{"formula": "CsFe2As2", "sg": "I4/mmm", "xc": "r2SCAN", "max. atomic moment [μB]": 2.97, "μ0M [T]": 0.00, "energy change from FM to the most stable non-FM ordering [meV per magnetic atom]": -417}
{"formula": "MnBi", "sg": "P4/nmm", "expt.": "MnBi (NiAs type, P63/mmc): ordered moment 3.8 μB (powder, for Mn, 293 K, magnetic form factor extrapolated to zero scattering vector, neutron diffraction); MnBi (P63/mmc): saturation magnetisation 0.855 T", "xc": "r2SCAN", "max. atomic moment [μB]": 4.23, "μ0M [T]": 0.79, "modulus of the electron spin polarization P(EF) [%]": 100, "energy change from FM to the most stable non-FM ordering [meV per magnetic atom]": 11}
{"formula": "K2Co3S4", "sg": "Ibam", "xc": "r2SCAN", "max. atomic moment [μB]": 2.16, "μ0M [T]": 0.00, "energy change from FM to the most stable non-FM ordering [meV per magnetic atom]": -140}
{"formula": "Np3Ir2Ga9", "sg": "I4/mmm", "xc": "r2SCAN", "max. atomic moment [μB]": 3.73, "μ0M [T]": 0.00, "modulus of the electron spin polarization P(EF) [%]": 0.0, "energy change from FM to the most stable non-FM ordering [meV per magnetic atom]": -7}
{"formula": "RbCrO2", "sg": "R-3m", "xc": "r2SCAN+U", "remark": "the magnetic order is undecided", "max. atomic moment [μB]": 2.53, "μ0M [T]": 0.67, "energy change from FM to the most stable non-FM ordering [meV per magnetic atom]": -0.2}
{"formula": "SnVO(PO4)", "sg": "P-1", "xc": "r2SCAN+U", "remark": "the magnetic order is undecided", "max. atomic moment [μB]": 1.53, "μ0M [T]": 0.00, "energy change from FM to the most stable non-FM ordering [meV per magnetic atom]": 0.0}
{"formula": "NaFe(SeO4)2", "sg": "C2/m", "xc": "PBE", "max. atomic moment [μB]": 3.75, "μ0M [T]": 0.00, "energy change from FM to the most stable non-FM ordering [meV per magnetic atom]": -26}
{"formula": "FeCr4VS8", "sg": "P2/m", "xc": "HSE06", "max. atomic moment [μB]": 3.50, "μ0M [T]": 0.00, "energy change from FM to the most stable non-FM ordering [meV per magnetic atom]": -49}